DFT results

tetragonal Zn3P2S8 [No. 118], chlorine substitutional on sulfur, Wyckoff site 8i, x = 0.03, y = 0.24, z = 0.37 | r²SCAN with HSE06 band edges (remark: further charges may be stable) | (+/-) thermodynamic transition level above the valence band edge: 1.73 eV | (+/-) thermodynamic transition level below the conduction band edge: 1.72 eV
tetragonal La2Au3Ga4Al [No. 115], (112) slab, AuGa termination above La2AuGa2Al | r2SCAN | surface energy per unit area: 1.1 J/m²
trigonal Li3PrBi2 [No. 164], (01-11) slab, Li termination above Li and Bi and, on the other side, Li termination above Bi | r2SCAN | avg. surface energy γ_s: 0.54 J/m² | tensile surface stress averaged over both faces and all in-plane directions: 0.4 N/m
rhombohedral ordered Sr0.5Ca0.5Se [No. 166], (10-17) slab, half a plane of Sr termination above Se, from the bulk band edges | HSE06 | electron affinity: 1.7 eV